DFT results

Crystal	Symmetry	System	Method	Result
In5Ga2As2Sb5	No. 160	at 1 GPa	PBEsol	electronic DOS in a window of about ±0.4 eV centered on the Fermi energy 0.065 states/eV per atom
YNiAl3	No. 62	+0.75% uniaxial strain along [010]	PBEsol	electronic DOS in a window of about ±0.4 eV centered on the Fermi energy 0.451 states/eV per atom; energy relative to the unstrained structure 0.471 meV/atom; σ_uniaxial (tensile > 0) 1.230 GPa
Bi2O5	No. 15	-	HLE17	electronic DOS in a window of about ±0.4 eV centered on the Fermi energy 0.625 states/eV per atom
Hf7P3	P63mc	-	LDA	electronic DOS in a window of about ±0.4 eV centered on the Fermi energy 0.830 states/eV per atom